Simulation summary

Task: estimate the r²SCAN result for rhombohedral calcium rhodium antimonide Ca₂Rh₃Sb (R3̄m).
Answer: distance between the nearest rhodium and antimony atoms 2.64 Å and distance between the nearest calcium and rhodium atoms 3.05 Å

Q: What does r²SCAN give for hexagonal yttrium rhodium gallium silicide Y₃RhGa₃Si₂ (P6̄2m)?
A: The bare Drude plasma energy is 2.91 eV, the lowest principal unscreened plasma frequency is 2.75 eV, the lowest volume plasmon energy E_p is 15.10 eV, the opaque-surface solar absorptance α_sol is 50 %, the daylight transmission at 10 nm thickness is 22 % and the hyperbolic window width is 0.00 eV.

Q: What does r²SCAN give for triclinic copper molybdenum selenide Cu₂Mo₃Se₄ (P1̄)?
A: The CIELAB lightness L* is 72, the color coordinate a* is -2, the CIELAB b* is -1 and the chroma in the CIE L*a*b* colour space is 2.

Task: estimate the r²SCAN result for monoclinic Sc-Cu-Sn compound Sc₃CuSn₃ (C2/m).
Answer: Sc 3d PDOS per atom integrated over occupied states 1.9, occupied Sc 3d band center relative to the Fermi level -1.66 eV, Cu 3d PDOS per atom integrated over occupied states 9.7, occupied Cu 3d band center relative to the Fermi level -3.59 eV, Sn 5s PDOS per atom integrated over occupied states 1.4 and occupied Sn 5s band center relative to the Fermi level -7.87 eV